{"compound": "ThNI", "system": "2D form", "method": "HSE06", "calculated widest band gap in the vicinity of the Fermi level [eV]": 3.947, "calculated gap between the highest occupied and lowest unoccupied levels [eV]": 3.947}
{"compound": "Bi2OSF2", "space_group": "Pmc2_1", "method": "r2SCAN", "remark": "doubtful", "electron effective mass [m_e]": 0.66}
{"compound": "FePdP(100)", "space_group": "P4/nmm", "system": "9.0 Å film", "method": "PBEsol+DMFT", "largest lasting magnetic moment of any d shell in the paramagnetic regime [Bohr magnetons]": 1.726, "maximum equal-time d-shell moment [Bohr magnetons]": 2.268, "ratio of the quasiparticle effective mass to the band mass": 2.883}
{"compound": "stannite CuZn2InS4", "space_group": "I-42m", "method": "PBEsol", "formation energy per atom [eV per atom]": -0.67}
{"compound": "ε-Fe3Ge(10-11)", "system": "6.0 Å film", "method": "r2SCAN", "electronic DOS in a window of about ±0.2 eV centered on the Fermi energy [states/eV per atom]": 0.645, "spin polarisation in the vicinity of the Fermi level [%]": -33.06, "maximum site-projected spin moment [Bohr magnetons]": 2.990}
{"compound": "CoPtNi3(110)", "space_group": "I4mm", "system": "3.6 Å film", "method": "HISS", "remark": "doubtful: it includes the strain energy of another functional's geometry", "surface formation energy [J/m²]": 1.29}
{"compound": "CaLaPt4", "space_group": "F-43m", "system": "palladium-for-platinum substitution (Pd_Pt), 1 in 16", "method": "OFR2", "electronic DOS in a window of about ±0.4 eV centered on the Fermi energy [states/eV per atom]": 0.585}
{"compound": "Ga5Al2P4As3", "space_group": "R3m", "system": "germanium-for-aluminum substitution (Ge_Al) (next to 1 As and 3 P), 1 in 6", "method": "PBEsol+D3", "remark": "doubtful", "M_tot per cell [Bohr magnetons]": 0.247, "maximum site-projected spin moment [Bohr magnetons]": 0.044}